Calculated properties

We ran rev-vdW-DF2 on cyclo[C(CH2)CHCHCHCH] adsorbed on Si-terminated ZrSi2(021) (axes c < a < b) and found that its shortest bond from adsorbate C to surface Si is 1.97 Å and its longest C-C bond length within the adsorbate is 1.50 Å. When the reaction O-H* + MoOCl4 → O-MoOCl3* + HCl (first ligand exchange) on m-HfO2(-111) surface with mixed hydroxylation, 2.3 bridging and 2.3 terminal OH per nm² (surface supercell of 1.31 nm²) is calculated with HSE06-D3(BJ)//r²SCAN+rVV10 (remark: not checked against measurements; a surface atom is also pulled from its site), the reaction energy (from the separated reactants to the separated products, at the best site found) is -1.99 eV. When [Ti(C6H4O2)(OH)(H2O)4]+ (solvent: water) (pentagonal bipyramidal, singlet, ligand bound by 2 phenolic O; ligand, in any protonation state: catecholate) is calculated with B3LYP-D4/C-PCM with no outer waters, the highest harmonic wavenumber is 3828 cm-1. When the etch step (*O)4Si + HCl(g) → (*O)3SiCl + *OH (HCl breaking the Si-O back bond) on bare α-quartz SiO2(0001), closed by siloxane bridges (1.44 nm² cell) is calculated with r²SCAN+rVV10, the change in the cell's outward dipole (with the products adsorbed, from the surface before the step) is -0.03 e Å. When the point defect Ru_{i} in 4H-SiC (net spin moment: 0 μB for charge +2, 1 μB for charge +1) is calculated with r2SCAN meta-GGA, the mass-weighted displacement ΔQ between the charge states (+2/+1) is 0.91 amu^½ Å and the largest displacement of an atom between the charge states (+2/+1) is 0.08 Å. When the product complex of the gas-phase protolysis Ta((CH3)3CN)(N(CH3)2)3 + HI → Ta((CH3)3CN)(N(CH3)2)2I + HN(CH3)2 (spin multiplicity 1) is calculated with PBE0-D3(BJ)//ωB97X-D3(BJ) (remark: not checked against measurements), the enthalpy at 298 K relative to the separated reactants is -152.5 kJ/mol. When a bilayer of HfSSe (Se-Hf-S from the bottom) on SnS2 with its upper layer shifted 1/6 of the cell's long diagonal from AbC CbA stacking (sites lettered from the bottom, anions in capitals, strained to a common lattice, AbC AcB is at 1/3) is calculated with r²SCAN+rVV10 (remark: not checked against measurements), the energy relative to AbC AcB stacking is 39.92 meV per unit cell, the interlayer spacing between the facing atomic planes is 3.487 Å and the electrostatic potential step (vacuum above minus below) is 14.1 mV. When the reaction Co(NMe3)* + NMe3(g) → Co(NMe3)2* at the added Co atom (originally bonded to 4 Cl) on (10-14) CoCl2 with one additional CoCl2 unit (cell area 1.49 nm²) is calculated with rev-vdW-DF2//r²SCAN+rVV10 (remark: not checked against measurements), the reaction energy of the ligand's uptake is -0.42 eV. We ran r2SCAN meta-GGA on Zn on Ga's site next to interstitial H in β-Ga2O3 in C2/m (on the Ga site with 4 O neighbours at a mean 1.84 Å, net spin 1 μB at charge +1 and 0 μB at charge 0) (remark: such barriers missed their lab check, and real ones can be far lower) and found that its classical capture barrier from the configuration-coordinate curves (electron capture at charge +1) is 0.68 eV. When the In_{Ge}-Ga_{Ge} complex in diamond-cubic Ge in Fd-3m (net spin moment: 1 μB for charge -1, 0 μB for charge -2) is calculated with HISS + one-dimensional multiphonon theory with HSE06 coupling (remark: the pair isn't bound at some charges; such values missed their lab check badly, and real capture can be far faster), the direct multiphonon capture cross-section at 300 K (electron capture at charge -1) is 3.2e-18 cm². We ran HSE06 hybrid DFT on interstitial H near the interfaces of the Si(001)/SiO2/HfO2 stack (2.8 Å into amorphous SiO2 from interface 3 (second SiO2/HfO2 interface), bonded to 1 O at charge +1 and to 1 Si at charge -1) (remark: one site in one model; its rebonding leaves an atom further out short of a bond) and found that its net spin moment (charge state -1) is 0.00 μB, its length of the H atom's shortest bond, to Si (charge state -1) is 1.451 Å and its intrinsic atomic orbital (IAO) charge of the H atom (charge state -1) is -0.14 e. When vanadium diffusion via vacancies in TiAl3 in I4/mmm (begun from V on an Al site and an Al vacancy, lowest pair configuration with V relocated to an Ti site) is calculated with PBEsol on r²SCAN geometries, the magnetic moment of V (at the transition state) is 0 μB. We ran PBEsol on HSE06 geometries on the Hf_{Al}-F_{O} complex in θ-Al2O3 in C2/m (charge -1, spin 1/2, on the O site with 3 Al at a mean 1.83 Å and the Al site with 6 O at a mean 1.93 Å, about C1 symmetry, nucleus: Al with 6 O at 1.85 to 1.98 Å, 3.15 Å from the atom with the most spin) and found that its quadrupole coupling eQVzz/h of ²⁷Al is -1.62 MHz and its net spin on the atom (in its Voronoi cell) is 0.006 electrons. We ran r²SCAN on r²SCAN+rVV10 geometries on a C atom (in CH3; bonded to 3 H, and to Al of the surface) of reacted AlMe2(OiPr) (split into C4H10AlO (on Al and N) and CH3 (on Al)) on bare AlN(10-10) (coverage 0.59 per nm²) (remark: other products may be lower) and found that its Bader charge of C (ground state) is -0.68 e, its Bader charge of C (with the core hole, counting its charge) is -1.37 e and its adsorbate's gain of Bader electrons with the core hole (which overstates the charge transfer) is 0.18. We ran DFT (PBEsol) on the band of the Si-H stretch of SiH3 bonded to Ge (one mode per cell) at the reacting site after the step Si2H6(g) → SiH3* + SiH3* (at two bonded surface atoms (bare Si and bare Ge)) on otherwise H-covered Si(110) (1.3 nm² cell) (remark: not checked against measurements; the product may have lower forms) and found that its infrared intensity (per cell, field normal to the surface) is 0.2 km/mol. We ran r²SCAN on r²SCAN+rVV10 geometries on a Zn atom (in C2H5Zn; bonded to C, and to 3 Pt of the surface) of the adsorbed product of the step ZnEt2 → ZnEt* + Et* on bare (111)-oriented platinum surface (at a coverage of 0.94/nm²) (remark: the program warned about the relaxation's electronic state; the product may have lower forms) and found that its Bader charge of Zn (ground state) is 0.69 e, its Bader charge of Zn (with the core hole, counting its charge) is 1.12 e and its adsorbate's gain of Bader electrons with the core hole (which overstates the charge transfer) is 0.63. We ran r²SCAN ΔSCF on Mg on In's site next to S on P's site in zinc-blende InP in F-43m (charge 0, atom: S with 1 Mg at 2.53 Å and 3 In at 2.62 Å, part of the defect) (remark: such values missed their lab check, which had only other elements; one k-point can split like atoms by about 0.3 eV) and found that its core-level S 2p binding-energy shift (relative to S on P's site at charge +1) is -0.32 eV, its initial-state part of the S 2p shift (relative to S on P's site at charge +1) is -0.46 eV and its final-state (screening) part of the S 2p shift (relative to S on P's site at charge +1) is 0.14 eV. We ran G0W0@ωB97X-D3(BJ)//ωB97X-D3(BJ) on gaseous HfCpCl3 (name: trichloro(cyclopentadienyl)hafnium) (remark: not checked against measurements) and found that its binding energy of occupied level 7 (counted from the highest, with levels of like energy grouped) is 14.7 eV, its binding energy of occupied level 8 (counted from the highest, with levels of like energy grouped) is 14.8 eV, its binding energy of occupied level 9 (counted from the highest, with levels of like energy grouped) is 18.5 eV, its binding energy of occupied level 10 (counted from the highest, with levels of like energy grouped) is 19.0 eV, its binding energy of occupied level 11 (counted from the highest, with levels of like energy grouped) is 23.6 eV and its binding energy of occupied level 12 (counted from the highest, with levels of like energy grouped) is 24.1 eV. We ran DFT (PBEsol) on an uncharged 180° domain wall in an NbOI2-type monolayer of NbOClI (Cl above, I below) (started within a pair of chains, two walls per 2 cells) (remark: not checked against measurements; the wall may be at a saddle, and functionals differ widely) and found that its wall energy (negative if stripes are preferred) is 0.06 meV/Å and its peak polar displacement between the walls as a share of the uniform layer's is 0.97. When interstitial Cr in TiSi in Pnma is calculated with r2SCAN meta-GGA, the Bader charge of Cr is -0.41 e, the magnetic moment of Cr is 0.26 μB, the relaxation volume is 16.9 Å³, the shortest Cr-Ti distance is 2.26 Å and the shortest Cr-Si distance is 2.28 Å. When an O atom (bonded to 1 In and 3 Zn; 3.16 Å from the defect) at an O vacancy holding two H (charge 0; as two H on metals; the missing O was bonded to 4 Zn; nearest metals Zn at 1.7 Å, Zn at 2.0 Å, Zn at 2.5 Å, Zn at 3.1 Å and Zn at 3.4 Å) in amorphous InZnO_x (In/Zn = 1/3) is calculated with HSE06 on r²SCAN geometries (remark: such values missed their lab check; a learned potential made the glass; includes a lasting rearrangement of the glass), the quadrupole coupling C_Q of ¹⁷O is -3.23 MHz. We ran r²SCAN on r²SCAN+rVV10 geometries on a surface O atom (bonded to 3 Y, and to Ti of the adsorbate; 1.0 Å below the adsorbate-free surface's top heavy atom) beside the adsorbed product of the step O-H* + TiCl4 → O-TiCl3* + HCl on hydroxylated bixbyite Y2O3(111) substrate with 3.1 × 10¹⁴ bridging OH groups/cm² (at a coverage of 0.52/nm²) (remark: the product may have lower forms) and found that its Bader charge of O (ground state) is -1.34 e and its Bader charge of O (with the core hole, counting its charge) is -0.83 e. We ran PBEsol on r²SCAN geometries on interstitial N (1.2 Å outside the electrode's outer plane; nearest its centre are N at 0.0 Å, Pt at 2.0 Å and Pt at 2.0 Å) in a stack of monoclinic HfO2(010) sandwiched between Pt(111) electrodes (remark: atoms' shifts narrowly missed their lab check; one small model of the interface) and found that its initial-state Pt 4f binding-energy shift caused by the defect (one atom 2.0 Å from the defect's centre, the lower in value of 2 sorts there) is 0.60 eV, its initial-state Pt 4f binding-energy shift caused by the defect (one atom 2.0 Å from the defect's centre, the higher in value of 2 sorts there) is 0.67 eV, its initial-state Pt 4f binding-energy shift caused by the defect (one atom 2.1 Å from the defect's centre) is 0.56 eV, its initial-state Hf 4f binding-energy shift caused by the defect (one atom 2.4 Å from the defect's centre) is 0.16 eV, its initial-state Hf 4f binding-energy shift caused by the defect (one atom 2.7 Å from the defect's centre) is 0.25 eV and its initial-state O 1s binding-energy shift caused by the defect (one atom 3.0 Å from the defect's centre) is -0.04 eV. We ran ωB97X-D3(BJ) on the transition state of the gas-phase abstraction Pt(MeCp)(CH3)3 + Br → Pt(cyclo[C(CH2)CHCHCHCH])(CH3)3 + HBr (doublet reaction channel) and found that its magnitude of the imaginary frequency is 201 cm-1, its total Hirshfeld charge on the first reactant's atoms is 0.24 e and its net spin population on the first reactant's atoms is 0.79. When an O atom (bonded to 2 Ga and 1 Zn at 1.86 to 1.89 Å) in a-In–Ga–Zn–O with cation ratio In:Ga:Zn = 1:4:1 (sample 5, generated by quenching, no defect introduced) is calculated with LAK on r²SCAN geometries (remark: such values missed their lab check; a learned potential made the glass), the quadrupole coupling C_Q of ¹⁷O is 4.73 MHz. We ran r²SCAN with a full core hole on an O atom (neighbours Zn at 1.93 Å (which has 5 O), Zn at 1.97 Å (4 O), Zn at 1.98 Å (4 O), Zn at 1.98 Å (4 O)) in amorphous In-Zn oxide (In:Zn = 1:2) (defect-free, quenched sample 3, 1 eV broadening, energy scale calibrated to ZnO's measured peak) (remark: not checked against measurements; a learned potential made the glass) and found that its peak cross-section of the O K-edge absorption (1st of 5 peaks) is 0.98 Mb, its peak cross-section of the O K-edge absorption (2nd of 5 peaks) is 0.96 Mb, its peak cross-section of the O K-edge absorption (3rd of 5 peaks) is 0.62 Mb, its peak cross-section of the O K-edge absorption (4th of 5 peaks) is 0.63 Mb and its peak cross-section of the O K-edge absorption (5th of 5 peaks) is 0.47 Mb. We ran HSE06 hybrid DFT on the point defect Re_{Zn} in wurtzite ZnO (charge +3, spin 1, about C3v symmetry, nucleus: Zn with 4 O at 1.95 to 2.09 Å, 3.46 Å from the atom with the most spin, mean of 3 alike) (remark: the isotropic part lacks core polarization) and found that its isotropic ⁶⁷Zn hyperfine coupling a is 4.27 MHz and its axial ⁶⁷Zn hyperfine coupling b (A∥ = a + 2b) is 0.39 MHz. We ran DD-PBE0 on HSE06 geometries on the H_{i}-H_{i} complex in zircon (ZrSiO4) (charge +1, spin 1/2, about C1 symmetry, nucleus: O with 1 Si at 1.61 Å and 2 Zr at 2.16 to 2.21 Å, 2.16 Å from the atom with the most spin) (remark: this charge is never the stable one) and found that its isotropic ¹⁷O hyperfine coupling a is 1.87 MHz, its axial ¹⁷O hyperfine coupling b (A∥ = a + 2b) is -2.33 MHz and its net spin on the atom (in its Voronoi cell) is 0.040 electrons. When the point defect Sn_{Zr} in monoclinic ZrO2 in P21/c (BTE-RTA at 300 K, neutral defect density of 1e20 cm^-3) is calculated with HSE06 (partly with r²SCAN force constants) + T-matrix and Boltzmann transport (remark: the same calculation in r2SCAN missed its lab check; the host's anharmonic force constants fit less well than usual), the phonon mean free path (below which 50% of the heat is carried) is 20 nm. When a bilayer of ZrSSe (Se-Zr-S from the bottom) on PtSe2 in AbC BcA stacking (sites lettered from the bottom, anions in capitals, strained to a common lattice) is calculated with HSE06-D3(BJ) on r²SCAN+rVV10 geometries (remark: not checked against measurements), the electrostatic potential step (vacuum above minus below) is 54.3 mV. When a cluster of 6 Zn atoms on the bare NiAl(110) surface (most stable isomer not lying flat on the surface) is calculated with r²SCAN+rVV10, the shortest Zn-Zn distance within the cluster is 2.51 Å, the shortest distance to a surface Ni atom is 2.42 Å, the net Bader charge on the cluster is -0.19 e, the net Hirshfeld spin moment on the cluster is 0.0 μB and the adhesion energy against the free cluster frozen in this shape (positive if bound) is 8.49 eV. We ran HSE06 hybrid DFT on an interface-adjacent H interstitial at the coherent In0.5Ga0.5As/InP(001) heterointerface (3.4 Å into InP from interface 1, bonded to 1 P in charge state +1 and to 1 In in charge state -1) (remark: one site in one model; this method missed its lab check) and found that its isotropic In-115 hyperfine coupling of the atom with the most spin (charge state 0) is 3532.3 MHz.